| compound | space group | functional | result | observed |
|---|---|---|---|---|
| Sr2YPd3Sb4 | P-4m2 | r2SCAN+rVV10 | spectral position of the reflectivity minimum 630 nm; dip reflectance 34 % | - |
| cobalt ruthenium silicide CoRuSi | Pnma | r2SCAN meta-GGA | ΔEf -0.3 eV/atom | - |
| nickel boride Ni₅B₁₆ | Pmma | r2SCAN meta-GGA | interband ε2 at 3 eV 12; interband ε2 at 5 eV 8.1 | - |
| europium digermanide | Cmmm | r2SCAN meta-GGA | partial DOS of Eu 5d states at EF per eV and Eu atom 0.28; partial DOS of Eu 4f states at EF per eV and Eu atom 0.47; partial DOS of Ge 4s states at EF per eV and Ge atom 0.087; partial DOS of Ge 4p states at EF per eV and Ge atom 0.20 | - |
| potassium cerium oxide K₂CeO₃ | C2/m | r2SCAN meta-GGA | conduction-band effective mass along a 37 m_0; me*[010] 37 m_0 | - |
| layered perovskite distrontium ruthenate | I4/mmm | r2SCAN meta-GGA | resistivity × MFP, worst axis 476 ×10⁻¹⁶ Ω m²; degree of spin polarization of the current -100 % | - |
| magnesium orthosilicate | Cmc2₁ | r2SCAN meta-GGA | band-gap shift per unit pressure 55.6 meV/GPa; calculated V(dE_g/dV) -10.5 eV; calculated direct-gap volume deformation potential aV -10.5 eV; bulk modulus 189 GPa | Mg2SiO4 (forsterite, Pnma): bulk modulus = 128.2 GPa (adiabatic) |
| CoCaAs₂O₇ | P2₁/c | r2SCAN+U shifted to the HSE06 gap | energy at which direct absorption first reaches 1 per micrometre 4.63 eV; calculated onset–gap separation (E_onset − E_gap) 0.59 eV; energy at which direct absorption first reaches 10 per micrometre 5.68 eV; α at 589 nm (direct transitions only) 0.00 per μm; ideal PCE at 0.5 μm absorber thickness (direct transitions only) 0.0 % | - |
| cesium cadmium neptunium sulfide Cs₂CdNp₃S₈ | Cm | r2SCAN+rVV10 | average Bader charge of Cs 0.84 e; average Bader charge of Cd 1.01 e; average Bader charge of Np 2.05 e; average Bader charge of S -1.11 e | - |
| hafnium nickel phosphide HfNiP | P-6m2 | r2SCAN meta-GGA | spectral position of the reflectivity minimum 580 nm; dip reflectance 39 % | - |
| manganese indium fluoride MnInF₆ | P-1 | r2SCAN+U shifted to the HSE06 gap | long-wavelength limit of the optical refractive index n∞ 1.54; high-frequency relative permittivity 2.36; index of refraction at 589 nm 1.56; zero-frequency electronic birefringence Δn(0) 0.071; refractive-index anisotropy at 589 nm 0.076; V-number 31 | - |
| NaTlB2Cl8 | R-3 | r2SCAN shifted to the HSE06 gap + spin-orbit coupling | real part of the refractive index at 589 nm with the electric field perpendicular to c 1.82; n (E ∥ c, λ = 589 nm) 1.81 | - |